According to r²SCAN+rVV10, the reaction SiH2Cl* → SiH2* + Cl* (decomposition of an adsorbed fragment; the group's Cl moves to a surface Ge atom that is three or more bonds from its site, and its Si atom bonds to a surface Ge atom that is two bonds from its site) at the two atoms of one dimer (Ge-SiH2Cl and Ge-Cl) on otherwise clean 2×1-reconstructed Ge(001) under an in-plane strain of −1.5% (surface supercell of 2.48 nm²) (remark: a state with two lone dangling bonds may have a lower, spin-polarized form; the reference surface relaxed to a lower form) has a ZPE(final state) − ZPE(initial state) of -0.01 eV.
According to r²SCAN+rVV10, the etch step (*N)2SiF2 + HF(g) + HF(g) → (*N)SiF3 + *NH + HF(g) (HF breaking the Si-N back bond, with a second HF as the proton's relay; once the site has reacted with 1 HF; the site also has a dative bond to *NH2) on Si3N4(0001) (β phase) covered by NH2 at 6.0 per nm² and NH at 6.0 per nm² (cell area 1.50 nm²) has a zero-point vibrational energy correction to the overall reaction energy, separated reactants to separated products of 0.15 eV.